CuAg4NCl2 (Immm) by r2SCAN => heat of formation -0.02 eV atom⁻¹
ordered PbS0.25Se0.5Te0.25 (R3m), +3% biaxial strain in the (11-20) plane by PBEsol => calculated E_gap 0.39 eV